{"formula": "copper substituted for silicon at the coincidence interface between silicon-terminated CoSi2(111) and titanium (0001)", "case": "solute coverage 1 atom per 0.86 nm², 7:12 coincidence cell, 10.9° rotation, Ti strained -2.2% and -2.2%", "xc": "r2SCAN meta-GGA", "remark": "not checked against measurements; an idealized interface, with no sites tried inside the Ti; the partner has distorted; the host has moments that may be an artifact; the interface was relaxed in a higher electronic state; the conductor would break within itself first", "ΔE_FS of a substitutional solute, bulk CoSi2 site to CoSi2 fracture surface (negative if bound) [eV]": -0.26}